gas-phase abstraction Cu(iPr-amd) + OH → Cu(CH3CH(CH2)NC(CH3)NCH(CH3)CH3) + H2O, iPr-amd: N,N'-diisopropylacetamidinate by ωB97X-D3(BJ) => Hirshfeld charge on the Cu in the first product 0.43 e, O-H distance (new bond in the second product) 0.96 Å, O-H Mayer bond order (new bond in the second product) 1.00, Hirshfeld charge on the O in the second product -0.33 e
clean CoSi2(111) surface with Si–Co–Si trilayer termination, F atom (bonded to Si of the surface) of reacted CF2 (split into CF (on Co and Si) and F (on Si)), coverage 0.91 per nm² by PBEsol ΔSCF on r2SCAN+rVV10 geometries (remark: not checked against measurements; other products may be lower) => core-level F 1s binding-energy shift (relative to F bonded to C in gaseous CF2, after adding the adsorbate-free surface's work function) -5.18 eV
I-adsorbed Cu(111) (θ = 1.5 I/nm², initially adsorbate-free surface), removal of one surface atom as CuI(g), 0.66 nm² cell by r2SCAN+rVV10 (remark: not checked against measurements; an upper bound) => removal energy (at the easiest site found, with any ligands taken from the surface) 4.97 eV
chlorinated monoclinic HfO2(-111) bearing 2.3 terminal Cl nm⁻² and 6.9 bridging Cl nm⁻², etch step *HfCl2 + *O + HF(g) + H2O(g) → *HfCl2-F + *O-H + H2O(g) (HF splitting its H-F bond over HfCl2 and O, with H2O as the proton's relay), at a site where one Hf atom starts bonded to O at 1.98, O at 2.03, O at 2.06, O at 2.17, O at 2.31, Cl at 2.42, Cl at 2.73 Å, 1.31 nm² cell by RPBE//r2SCAN+rVV10 (remark: not checked against measurements; includes the strain of a crowded layer) => co-adsorption energy of both molecules before reaction (negative if bound) -0.26 eV, reaction energy (from the separated reactants to the separated products) 1.77 eV, reaction energy (from the separated reactants to the separated products, at the best site found) -0.27 eV, reaction energy (from the separated reactants to the adsorbed products, before desorption) 1.75 eV
gas-phase dissociative ionization e⁻ + ZnEt(OSiMe3) → ZnEt⁺ + OSiMe3 + 2 e⁻ by r2SCAN-D4//ωB97X-D3(BJ) (remark: not checked against measurements) => thermochemical threshold energy at 0 K 11.46 eV
Cl on O's site in amorphous In-Ga-Zn oxide (In:Ga:Zn = 10:1:1) by HSE06 (remark: a learned potential made the glass; not checked against measurements; some sites trap no further electrons; some of its traps are shallow in r2SCAN, and may ionise in a larger cell) => standard deviation over sites of the transition level (+1/-1) 0.46 eV
am-Ga2O3, Ga atom (bonded to 5 O; 3.47 Å from the defect) at an O vacancy holding one H (charge +1; as H on metal; the missing O was bonded to 4 Ga; nearest metals Ga at 1.8 Å, Ga at 2.1 Å, Ga at 2.2 Å, Ga at 2.3 Å and Ga at 3.4 Å) by r2SCAN (remark: not checked against measurements; a learned potential made the glass; without the cell's charged background, about 0.2 eV higher per unit of positive charge; with the core hole its sign may differ) => initial-state Ga 1s binding-energy shift (relative to its element's mean in the defect-free film) 0.11 eV, initial-state Ga 1s binding-energy shift (relative to the same atom without the defect) 0.01 eV
gaseous La(iPrCp)3, name: tris(isopropylcyclopentadienyl)lanthanum by ωB97M-V//ωB97X-D3(BJ) => C 2p share of the orbital emptied by vertical ionization 97 %, root-mean-square radius of the orbital emptied by vertical ionization 3.0 Å
thermal ALD of Ru on Ru(0001) from Ru(tmm)(CO)3, then N2H4, doses: 10 Pa for 2 s then 100 Pa for 10 s, with 5 s purges, tmm: trimethylenemethane by a mean-field microkinetic model on RPBE//rev-vdW-DF2 (worse than guessing on published processes) (remark: this model missed its lab check; the model has no sink for the precursor's carbon, so any that stays limits growth; no growth of Ru, with solid C favoured; that may be false, as this functional puts deposition too far uphill) => net Ru growth per cycle (100 °C) 0.00 atoms/nm², net Ru growth per cycle (200 °C) 0.00 atoms/nm²
the gas-phase reaction MoO2Br2 + Si(OH)2(OSiH3)2 → MoO(OSi(OH)(OSiH3)2)(OH)Br2, second reactant: a molecular model of a geminal silanol; surface modeled: silica by PW6B95-D3(BJ)//ωB97X-D3(BJ) (remark: not checked against measurements) => reaction enthalpy at 298 K -37.4 kJ/mol
bromine replacing one silicon atom in the topmost atomic plane of the cobalt/silicon-terminated (100) surface of CoSi, Br relaxes off the site by rev-vdW-DF2 => height of Br above the clean surface's top atoms 1.21 Å, displacement of Br from the lattice site 1.54 Å, distance from Br to the nearest Co 2.39 Å, Bader charge of Br -0.38 e, largest displacement of a host atom 0.11 Å
gas-phase reaction TiCp2(NEtMe)2 → TiCp2(NEtMe) + NEtMe by ωB97M(2)//PBE0-D3(BJ) (remark: not checked against measurements) => bond dissociation enthalpy at 298 K 205.8 kJ/mol